Q: What does BLYP give for Zr3CP in Cmcm?
A: The near-Fermi-level density of states (DOS, window half-width ≈ 0.2 eV) is 0.430 states/eV per atom.

Task: estimate the HSE06 hybrid DFT result for a NiFeY<sub>2</sub>Ge<sub>4</sub>(0 1 0) slab in #38 (d<sub>slab</sub> = 6.1 Å).
Answer: near-Fermi-level density of states (DOS, window half-width ≈ 0.2 eV) 0.345 states/eV per atom, spin polarization P close to the Fermi level 34.72 % and maximum atom-resolved spin moment 3.108 Bohr magnetons

Q: What does r2SCAN meta-GGA give for an AlNiHf<sub>4</sub>(1 0 1) slab in #124 (d<sub>slab</sub> = 8.1 Å)?
A: The near-Fermi-level density of states (DOS, window half-width ≈ 0.2 eV) is 0.980 states/eV per atom.

Q: What does r2SCAN+D3(BJ) give for a free-standing 2D crystal of ZrHfSeTe<sub>3</sub> in #8 (layer count 1)?
A: The near-Fermi-level density of states (DOS, window half-width ≈ 0.2 eV) is 0.134 states/eV per atom.

Task: estimate the r2SCAN+rVV10 result for an AlAuTa<sub>2</sub>(1 1 0) slab in #123 (d<sub>slab</sub> = 8.1 Å).
Answer: near-Fermi-level density of states (DOS, window half-width ≈ 0.2 eV) 0.484 states/eV per atom

Task: estimate the DFT (PBEsol) result for a Bi<sub>2</sub>AuPt(11-20) slab in #166 (d<sub>slab</sub> = 4.0 Å).
Answer: near-Fermi-level density of states (DOS, window half-width ≈ 0.2 eV) 0.437 states/eV per atom

Task: estimate the DFT (PBEsol) result for a (100)-oriented film of PdSc<sub>2</sub>Si<sub>2</sub> (thickness ≈ 13 Å, indices referred to the ordered cell).
Answer: near-Fermi-level density of states (DOS, window half-width ≈ 0.2 eV) 0.641 states/eV per atom

Task: estimate the r2SCAN meta-GGA result for a HfScP<sub>2</sub>(11-20) slab in #166 (d<sub>slab</sub> = 12.9 Å).
Answer: near-Fermi-level density of states (DOS, window half-width ≈ 0.2 eV) 0.431 states/eV per atom

Q: What does GAM give for a (010) film of Ni3AsS (about 13 Å thick (on the ordered crystal's own axes), with Te for the outermost S)?
A: The near-Fermi-level density of states (DOS, window half-width ≈ 0.2 eV) is 0.687 states/eV per atom.

Q: What does DFT (PBEsol) give for the (311) surface of L12 PdCu3 in Pm-3m (5.5 Å film) (remark: doubtful)?
A: The near-Fermi-level density of states (DOS, window half-width ≈ 0.2 eV) is 0.336 states/eV per atom.

Task: estimate the DFT (PBEsol) result for an AlCoFe<sub>2</sub>(1 1 0) slab in #216 (d<sub>slab</sub> = 8.0 Å).
Answer: near-Fermi-level density of states (DOS, window half-width ≈ 0.2 eV) 0.903 states/eV per atom, spin polarization P close to the Fermi level -42.92 % and maximum atom-resolved spin moment 2.565 Bohr magnetons

Task: estimate the HSE06 hybrid DFT result for the (11-20) surface of MgYNi2Si2 in P-3m1 (8.1 Å film).
Answer: near-Fermi-level density of states (DOS, window half-width ≈ 0.2 eV) 0.430 states/eV per atom

Task: estimate the r2SCAN meta-GGA result for a (100)-oriented film of Ta<sub>2</sub>ZrHfSi<sub>2</sub> (about 8 Å thick, with titanium in place of the outermost tantalum).
Answer: near-Fermi-level density of states (DOS, window half-width ≈ 0.2 eV) 0.946 states/eV per atom

Q: What does HISS give for an In<sub>3</sub>Ir<sub>2</sub>Sc<sub>3</sub>(10-10) slab in #189 (d<sub>slab</sub> = 6.4 Å)?
A: The near-Fermi-level density of states (DOS, window half-width ≈ 0.2 eV) is 0.533 states/eV per atom.

Q: What does HSE12s give for Al<sub>2</sub>CuNi<sub>3</sub> in #65?
A: The near-Fermi-level density of states (DOS, window half-width ≈ 0.2 eV) is 0.320 states/eV per atom.

Q: What does SG4 give for Ni<sub>4</sub>Sc<sub>5</sub>Mg in #123?
A: The near-Fermi-level density of states (DOS, window half-width ≈ 0.2 eV) is 0.751 states/eV per atom.

Task: estimate the DFT-LDA result for a Sn<sub>2</sub>AlTi<sub>5</sub>(1 0 0) slab in #140 (d<sub>slab</sub> = 10.5 Å).
Answer: near-Fermi-level density of states (DOS, window half-width ≈ 0.2 eV) 1.455 states/eV per atom

Task: estimate the GAM result for the (110) surface of MgZrZn2 in Fm-3m (6.9 Å film).
Answer: near-Fermi-level density of states (DOS, window half-width ≈ 0.2 eV) 0.629 states/eV per atom

Task: estimate the HSE06 hybrid DFT result for an AgPd<sub>6</sub>Fe<sub>2</sub>(1 0 0) slab in #12 (d<sub>slab</sub> = 8.1 Å).
Answer: near-Fermi-level density of states (DOS, window half-width ≈ 0.2 eV) 0.298 states/eV per atom, spin polarization P close to the Fermi level -22.29 % and maximum atom-resolved spin moment 3.697 Bohr magnetons

Task: estimate the DFT (PBEsol) result for a Rh<sub>2</sub>FeHf<sub>3</sub>(1 1 0) slab in #123 (d<sub>slab</sub> = 8.8 Å) (remark: doubtful).
Answer: near-Fermi-level density of states (DOS, window half-width ≈ 0.2 eV) 0.579 states/eV per atom and maximum atom-resolved spin moment 0.000 Bohr magnetons

Task: estimate the HISS result for an AgAu<sub>2</sub>RhSc<sub>4</sub>(10-10) slab in #166 (d<sub>slab</sub> = 5.4 Å).
Answer: near-Fermi-level density of states (DOS, window half-width ≈ 0.2 eV) 0.518 states/eV per atom

Task: estimate the LDA+SOC result for AgPt<sub>2</sub>Mg<sub>4</sub> in #166.
Answer: near-Fermi-level density of states (DOS, window half-width ≈ 0.2 eV) 0.328 states/eV per atom

Task: estimate the WC result for a RhGeO<sub>4</sub>(0 1 0) slab in #65 (d<sub>slab</sub> = 12.6 Å).
Answer: near-Fermi-level density of states (DOS, window half-width ≈ 0.2 eV) 0.499 states/eV per atom

Q: What does DFT (PBEsol) give for a Zn<sub>2</sub>Ti<sub>3</sub>O(0 0 1) slab in #213 (d<sub>slab</sub> = 8.4 Å)?
A: The near-Fermi-level density of states (DOS, window half-width ≈ 0.2 eV) is 0.881 states/eV per atom.